At the DFT-r2SCAN level, an O atom (bonded to 1 In and 3 Zn; 2.22 Å from the defect) at an O vacancy with one H 2.4 Å away (charge -1; as H on metal; the missing O was bonded to 1 In and 3 Zn; the metals nearest to the vacant site are In at 1.7 Å, Zn at 1.8 Å, Zn at 2.0 Å, Zn at 2.3 Å and In at 3.3 Å) in amorphous In-Zn-O with In:Zn = 1:3 (remark: such values missed their lab check; a learned potential made the glass; it may ionize in a larger cell; metals trap two of the electrons, and in HSE06 such forms are almost never as stable as charge +1) shows a ¹⁷O quadrupole coupling C_Q (eQV_zz/h) of -1.64 MHz and a quadrupole asymmetry parameter η of 0.88.